Calculated properties

We ran HSE06 hybrid DFT on CaPdAl$_{6}$ (P4/mmm) (-1.6% (001) biaxial strain) and found that its lowest optical-branch frequency at the BZ center (negative for an imaginary mode) is 110.3 cm⁻¹.
We ran HSE06 hybrid DFT on CuIn$_{2}$SnBi (P3m1) and found that its lowest optical-branch frequency at the BZ center (negative for an imaginary mode) is 44.08 cm⁻¹.
We ran PET-OMat-S (machine-learned potential) on InGa$_{3}$N$_{3}$As (Cm) (+1% (010) biaxial strain) and found that its lowest optical-branch frequency at the BZ center (negative for an imaginary mode) is 74.99 cm⁻¹.
We ran PET-MAD-S 1.6 (machine-learned potential) on AlB$_{4}$N$_{5}$ (R3m) and found that its lowest optical-branch frequency at the BZ center (negative for an imaginary mode) is 177.3 cm⁻¹.
We ran DFT (PBEsol) on SrTa$_{2}$O$_{6}$ (P4/mmm) and found that its lowest optical-branch frequency at the BZ center (negative for an imaginary mode) is 64.93 cm⁻¹, its mean electronic dielectric constant ε$_{∞}$ is 5.199, its directionally averaged lattice thermal conductivity κ$_{L}$ at 300 K is 7.285 W/(m·K), its κ$_{lat}$ ⊥ c at 300 K is 8.415 W/(m·K), its lattice thermal conductivity (κ$_{xx}$ + κ$_{yy}$ + κ$_{zz}$)/3 at 300 K with one isotope per element is 7.291 W/(m·K) and its isotropically averaged refractive index n(λ → ∞) is 2.280.
We ran DFT (PBEsol) on Nb2Ta (C2/m) (+0.5% uniaxial strain along [100]) (remark: doubtful: it relaxed to a cell whose proportions differ from the given one's by over 8%) and found that its lowest optical-branch frequency at the BZ center (negative for an imaginary mode) is 152.6 cm⁻¹.
When Rb2NaLuF6 (I4/m) is calculated with r2SCAN meta-GGA, the lowest optical-branch frequency at the BZ center (negative for an imaginary mode) is 19.19 cm⁻¹, the mean electronic dielectric constant ε$_{∞}$ is 2.075, the isotropically averaged refractive index n(λ → ∞) is 1.440 and the optical anisotropy Δn (n$_{e}$ − n$_{o}$) is 0.000.
When In2Al2PAs3 (Cm) is calculated with r2SCAN meta-GGA, the lowest optical-branch frequency at the BZ center (negative for an imaginary mode) is 48.32 cm⁻¹.